Calculated properties

Task: estimate the PBEsol result for CsMgTlTe2 [C2/m, #12].
Answer: bulk modulus 14 GPa

Task: estimate the WC result for monoclinic AlNbO4 (remark: doubtful: it includes the strain energy of another functional's geometry).
Answer: energy of formation -2.9 eV/atom

Q: What does r2SCAN+rVV10 give for La2CrO6(001) [C2/c, #15] (slab thickness = 12.0 Å)?
A: The surface energy is 0.9 J/m2.

Task: estimate the PBEsol result for m-Li2ZrO3.
Answer: volume 10 Å³/atom

Task: estimate the r2SCAN result for Na2Ba6PN [P-3m1, #164].
Answer: energy of formation -0.5 eV/atom

Q: What does PBEsol give for molybdenum substituting for tungsten in Ta2W [C2/m, #12] (1-in-12 replacement)?
A: The substitution energy is -0.2 eV.

Q: What does r2SCAN give for TiMnFe4 [F-43m, #216] (remark: doubtful)?
A: The density of states within about 0.4 eV of the Fermi level is 0.676 states/eV per atom, the spin polarisation near the Fermi level is -6.50 % and the largest spin moment on one atom is 3.643 μB.

Task: estimate the MACE-MPA-0 (machine-learned potential) result for Ca3Pt3NiPd2Ge6 [F222, #22] (remark: doubtful: the cell and its end members may not have kept one structure).
Answer: energy of mixing from CaPtPdGe2 and CaPtNiGe2 in the I-4m2 structure -6.396 meV/atom

Q: What does r2SCAN give for Rb2TeO2F4 [I4/m, #87]?
A: The lattice constant a is 5.932 Å and the lattice constant c is 9.843 Å.

Task: estimate the PBEsol result for Ag6Al(0001) [R-3, #148] (slab thickness = 7.0 Å).
Answer: surface energy 1.0 J/m2

Task: estimate the PBEsol result for the (11-20) surface of PdZnF6 [R-3] (5.0 Å film).
Answer: calculated smallest direct gap 1.330 eV

Task: estimate the LDA result for Pb substituting for Al in ScInAlN3 [P2/m] (1 in 4) (remark: doubtful: it includes the strain energy of another functional's geometry).
Answer: substitution energy 5.0 eV